Calculated properties

Compound & Symmetry & Case & Theory & RPA-corrected E_f(V_K) [eV] \\
\hline
Li₂KP & Pmmn & neutral K vacancy (V_K) & r2SCAN with the RPA's correction & 1.90 \\